InGaZnO4 in a low-density amorphous state at 5.24 g/cm³, O atom (bonded to 3 In and 1 Zn; 3.95 Å from the defect) at interstitial H (charge -1; as H on metal; nearest metals Ga at 1.6 Å, Ga at 2.5 Å, In at 2.7 Å, Ga at 3.2 Å and Ga at 3.8 Å); HSE06 on r2SCAN geometries (remark: such values missed their lab check; a learned potential made the glass; usually not the lowest form at this charge); oxygen-17 quadrupolar coupling C_Q -2.82 MHz
amorphous In-Ga-Zn oxide (In:Ga:Zn = 2:1:1), O atom (bonded to 2 In and 1 Zn; 3.33 Å from the defect) at an O vacancy holding one H (charge +1; as H on metal; the missing O was bonded to 1 In, 1 Ga and 2 Zn; nearest metals In at 1.9 Å, Zn at 2.0 Å, Zn at 2.1 Å, Ga at 2.2 Å and Ga at 3.6 Å); r2SCAN meta-GGA (remark: such values missed their lab check; a learned potential made the glass); oxygen-17 quadrupolar coupling C_Q 4.62 MHz; quadrupolar asymmetry parameter η_Q 0.17
amorphous In-Ga oxide (In:Ga = 3:1), O atom (bonded to 3 In and 1 Ga; 2.90 Å from the defect) at interstitial H (charge -1; as a hydroxyl; nearest metals Ga at 2.4 Å, Ga at 2.5 Å, In at 2.7 Å, Ga at 2.8 Å and In at 3.0 Å); LAK on r2SCAN geometries (remark: such values missed their lab check; a learned potential made the glass; it may ionize in a larger cell; metals trap two of the electrons, and in HSE06 such forms are almost never as stable as charge +1; includes a lasting rearrangement of the glass; the sign means little, as η is near 1); oxygen-17 quadrupolar coupling C_Q -2.06 MHz
amorphous ternary oxide containing indium and zinc in a mole ratio of 1 to 3, O atom (bonded to 4 Zn; 3.99 Å from the defect) at interstitial H (charge +1; as a hydroxyl; nearest metals Zn at 2.3 Å, Zn at 2.3 Å, Zn at 2.5 Å, Zn at 2.5 Å and In at 2.6 Å); HSE06 on r2SCAN geometries (remark: such values missed their lab check; a learned potential made the glass); oxygen-17 quadrupolar coupling C_Q 3.28 MHz
a-In–Ga–Zn–O with cation ratio In:Ga:Zn = 5:1:6, O atom (bonded to 1 In, 1 Ga and 1 Zn at 1.88 to 2.15 Å), quenched structure 4, no defects; LAK on r2SCAN geometries (remark: such values missed their lab check; a learned potential made the glass; the sign means little, as η is near 1); oxygen-17 quadrupolar coupling C_Q 4.28 MHz
amorphous ternary oxide containing indium and gallium in a mole ratio of 1 to 5, O atom (bonded to 2 In and 1 Ga at 1.91 to 2.09 Å), quenched structure 2, no defects; r2SCAN with semicore states (remark: such values missed their lab check; a learned potential made the glass); oxygen-17 quadrupolar coupling C_Q 5.41 MHz
amorphous ternary oxide containing indium and gallium in a mole ratio of 1 to 1, O atom (of a hydroxyl; neighbours Ga at 2.04 Å (which has 5 O), In at 2.09 Å (6 O); H at 0.982 Å; 0.98 Å from the defect) at interstitial H (charge +1; as a hydroxyl; nearest metals In at 2.7 Å, Ga at 2.7 Å, In at 2.7 Å, Ga at 2.8 Å and In at 2.9 Å); r2SCAN meta-GGA (remark: such values missed their lab check; a learned potential made the glass; includes a lasting rearrangement of the glass); oxygen-17 quadrupolar coupling C_Q -5.45 MHz; quadrupolar asymmetry parameter η_Q 0.84
amorphous In2O3, O atom (bonded to 4 In at 2.16 to 2.35 Å), defect-free, quenched sample 1; r2SCAN with semicore states (remark: such values missed their lab check; a learned potential made the glass); oxygen-17 quadrupolar coupling C_Q 1.28 MHz
amorphous In-Ga-Zn oxide (In:Ga:Zn = 3:1:2), O atom (neighbours Ga at 1.89 Å (which has 4 O), Zn at 2.00 Å (3 O), In at 2.20 Å (6 O), In at 2.41 Å (6 O); 2.61 Å from the defect) at an O vacancy holding one H (charge +1; as H on metal; the missing O was bonded to 3 In and 1 Zn; nearest metals Zn at 1.7 Å, In at 2.2 Å, In at 2.5 Å, In at 2.6 Å and In at 3.4 Å); r2SCAN meta-GGA (remark: such values missed their lab check; a learned potential made the glass; includes a lasting rearrangement of the glass); oxygen-17 quadrupolar coupling C_Q 3.07 MHz; quadrupolar asymmetry parameter η_Q 0.28
amorphous Ga2O3, O atom (bonded to 3 Ga; 3.71 Å from the defect) at interstitial H (charge +1; as a hydroxyl; nearest metals Ga at 2.4 Å, Ga at 2.5 Å, Ga at 2.6 Å, Ga at 2.6 Å and Ga at 2.7 Å); LAK on r2SCAN geometries (remark: such values missed their lab check; a learned potential made the glass); oxygen-17 quadrupolar coupling C_Q 5.40 MHz
amorphous ternary oxide containing gallium and zinc in a mole ratio of 1 to 1, O atom (bonded to 1 Ga and 3 Zn; 3.14 Å from the defect) at an O vacancy (charge 0; the missing O was bonded to 3 Ga; nearest metals Ga at 1.5 Å, Ga at 1.7 Å, Ga at 2.7 Å, Zn at 3.1 Å and Zn at 3.2 Å); r2SCAN meta-GGA (remark: such values missed their lab check; a learned potential made the glass); oxygen-17 quadrupolar coupling C_Q 2.16 MHz; quadrupolar asymmetry parameter η_Q 0.87
amorphous In-Ga oxide (In:Ga = 1:2), O atom (bonded to 1 In and 2 Ga; 3.35 Å from the defect) at an O vacancy holding two H (charge +2; as one H on metal and a hydroxyl; the missing O was bonded to 1 In and 2 Ga; nearest metals Ga at 1.8 Å, In at 2.1 Å, Ga at 2.2 Å, In at 3.3 Å and Ga at 3.6 Å); HSE06 on r2SCAN geometries (remark: such values missed their lab check; a learned potential made the glass; the structure isn't a minimum in HSE06); oxygen-17 quadrupolar coupling C_Q 4.76 MHz
amorphous ternary oxide containing indium and zinc in a mole ratio of 1 to 1, O atom (bonded to 2 In and 1 Zn; 3.70 Å from the defect) at interstitial H (charge -1; as H on metal; nearest metals Zn at 1.7 Å, Zn at 1.8 Å, In at 2.8 Å, Zn at 2.9 Å and Zn at 3.1 Å); LAK on r2SCAN geometries (remark: such values missed their lab check; a learned potential made the glass; usually not the lowest form at this charge); oxygen-17 quadrupolar coupling C_Q 4.30 MHz
amorphous ternary oxide containing indium and zinc in a mole ratio of 1 to 5, O atom (bonded to 1 In and 3 Zn; 3.23 Å from the defect) at an O vacancy (charge 0; the missing O was bonded to 1 In and 3 Zn; nearest metals Zn at 1.7 Å, Zn at 1.8 Å, Zn at 2.1 Å, In at 2.2 Å and Zn at 2.9 Å); r2SCAN meta-GGA (remark: such values missed their lab check; a learned potential made the glass; it may ionize in a larger cell); oxygen-17 quadrupolar coupling C_Q -1.39 MHz; quadrupolar asymmetry parameter η_Q 0.30
amorphous In-Ga-Zn oxide (In:Ga:Zn = 10:1:1), O atom (bonded to 2 In and 2 Zn; 3.40 Å from the defect) at an O vacancy holding two H (charge +2; as one H on metal and a hydroxyl; the missing O was bonded to 2 In, 1 Ga and 1 Zn; nearest metals In at 2.1 Å, Zn at 2.2 Å, In at 2.2 Å, Ga at 2.4 Å and Ga at 3.7 Å); LAK on r2SCAN geometries (remark: such values missed their lab check; a learned potential made the glass); oxygen-17 quadrupolar coupling C_Q 3.02 MHz
a-In–Ga–Zn–O with cation ratio In:Ga:Zn = 4:1:1, O atom (bonded to 3 In; 3.14 Å from the defect) at interstitial H (charge -1; as a hydroxyl; nearest metals Ga at 2.5 Å, Zn at 2.7 Å, In at 2.7 Å, Zn at 3.1 Å and In at 3.2 Å); LAK on r2SCAN geometries (remark: such values missed their lab check; a learned potential made the glass; it may ionize in a larger cell; metals trap two of the electrons, and in HSE06 such forms are almost never as stable as charge +1); oxygen-17 quadrupolar coupling C_Q 5.82 MHz
amorphous In-Ga-Zn oxide (In:Ga:Zn = 2:2:1), O atom (bonded to 2 Ga and 1 Zn; 2.91 Å from the defect) at interstitial H (charge +1; as a hydroxyl; nearest metals Zn at 2.3 Å, Zn at 2.5 Å, In at 2.7 Å, Ga at 2.9 Å and Ga at 3.0 Å); HSE06 on r2SCAN geometries (remark: such values missed their lab check; a learned potential made the glass; includes a lasting rearrangement of the glass); oxygen-17 quadrupolar coupling C_Q 5.97 MHz
amorphous Ga-Zn oxide (Ga:Zn = 1:2), O atom (bonded to 2 Ga and 1 Zn; 2.89 Å from the defect) at an O vacancy (charge 0; the missing O was bonded to 2 Ga and 2 Zn; nearest metals Ga at 1.6 Å, Ga at 1.7 Å, Zn at 2.6 Å, Zn at 2.8 Å and Zn at 3.3 Å); r2SCAN meta-GGA (remark: such values missed their lab check; a learned potential made the glass; includes a lasting rearrangement of the glass); oxygen-17 quadrupolar coupling C_Q 4.49 MHz; quadrupolar asymmetry parameter η_Q 0.87
a-In–Ga–Zn–O with cation ratio In:Ga:Zn = 1:3:6, O atom (bonded to 1 Ga and 2 Zn; 2.88 Å from the defect) at interstitial H (charge -1; as H on metal; nearest metals Ga at 1.6 Å, Ga at 2.3 Å, Zn at 2.6 Å, Zn at 3.1 Å and Zn at 3.3 Å); LAK on r2SCAN geometries (remark: such values missed their lab check; a learned potential made the glass; usually not the lowest form at this charge); oxygen-17 quadrupolar coupling C_Q 5.19 MHz
a-In–Ga–Zn–O with cation ratio In:Ga:Zn = 1:1:4, O atom (bonded to 1 In and 2 Zn; 3.57 Å from the defect) at interstitial H (charge -1; as H on metal; nearest metals Ga at 1.6 Å, Zn at 2.6 Å, Zn at 2.9 Å, Zn at 3.0 Å and Zn at 3.0 Å); HSE06 on r2SCAN geometries (remark: such values missed their lab check; a learned potential made the glass; usually not the lowest form at this charge); oxygen-17 quadrupolar coupling C_Q -3.47 MHz
a-In–Ga–Zn–O with cation ratio In:Ga:Zn = 4:2:3, O atom (bonded to 2 In, 1 Ga and 1 Zn; 2.70 Å from the defect) at interstitial H (charge -1; as H on metal; nearest metals In at 2.0 Å, In at 2.0 Å, In at 2.3 Å, Zn at 3.0 Å and Zn at 3.0 Å); r2SCAN meta-GGA (remark: such values missed their lab check; a learned potential made the glass; usually not the lowest form at this charge; includes a lasting rearrangement of the glass); oxygen-17 quadrupolar coupling C_Q -1.95 MHz; quadrupolar asymmetry parameter η_Q 0.43